Computed values

Li2CdGeS4 (space group Pmn21) by r²SCAN => net magnetization 0.00 μB/atom